DFT results

Within r2SCAN molecular dynamics, the recoil ejection of W from the surface of W(110)-(2×1)-O, 0.5 ML O in threefold hollow sites (kick along the outward normal to the W atom, which has 10 W-W and 2 W-O bonds to the surface and lies 1.14 Å below the highest atom, 1.13 nm² cell at 0 K, one trajectory after a recoil of 14.23 eV) is found to have a surface-normal KE of W (t = 14.84 fs) of 12.11 eV, a surface-normal KE of W (t = 27.92 fs) of 10.17 eV, a surface-normal KE of W (t = 44.95 fs) of 8.68 eV, a surface-normal KE of W (t = 62.92 fs) of 6.92 eV, a surface-normal KE of W (t = 80.92 fs) of 5.25 eV and a surface-normal KE of W (t = 104.92 fs) of 3.02 eV.